Simulation summary

formula	case	functional	result
second intermediate in the aqueous cleavage of the Hf-O bond of Hf(OH)3-OTi(OH)3 (a cluster model of doped or mixed HfO2) by H2O2 (keeping its O-O bond)	3 further explicit waters, etchant at 1 mol/L, a path on which the metal first binds the new group; at this point: with the bond whole and a new group other than water on the metal	ωB97M-V/SMD//B3LYP-D4	Hf-O Wiberg bond order (bond to the leaving group) 0.54
WS2	struck S lattice atom, 2H stacking, PKA with 3 bonded W, 150-atom cell, 0 K, lattice from r2SCAN+rVV10, launched along [0.8 -1 0.2 -0.14] (60° from a bonded neighbour), path 1.4 Å from the S atom 2.8 Å in front, one trajectory with 14.3 eV recoil energy	r2SCAN molecular dynamics	kinetic energy of the struck atom (at 3.65 fs) 13.62 eV; kinetic energy of the struck atom (at 6.16 fs) 12.57 eV; kinetic energy of the struck atom (at 8.78 fs) 11.24 eV; kinetic energy of the struck atom (at 11.56 fs) 9.84 eV; kinetic energy of the struck atom (at 17.73 fs) 7.52 eV; kinetic energy of the struck atom (at 26.43 fs) 6.21 eV